Calculations on AgZn2InSe4 (I-42m) (on the lattice of AgZn2InS4) with HISS yield a calculated minimum direct band gap of 2.398 eV.

With optB86b-vdW, we obtain for Se2 Te2 V1 W1 (P3m1) (at the lattice parameters of TaWSe2Te2) a net magnetic moment μ of 0.14 Bohr magnetons per atom.